Computed values

hybrid DFT (HSE06) run on Bi₄SbY₅ (Immm), neutral vacancy on the bismuth sublattice (V_{Bi}) (site 2 of 2), periodic cell with 30 atoms finished: density of states within about 0.4 eV of the Fermi level = 0.181 states/eV per atom
MACE-MPA-0 (machine-learned potential) run on As₂Eu₂Ge (Cmc2₁) finished: shear modulus (Hill average) = 24.09 GPa, Young's modulus (Hill average) = 61.45 GPa, highest zone-centre vibration of the computed cell = 192.2 cm⁻¹, Poisson's ratio (Hill average) = 0.276, longitudinal speed of sound in a polycrystal = 3.392 km/s, transverse speed of sound in a polycrystal = 1.888 km/s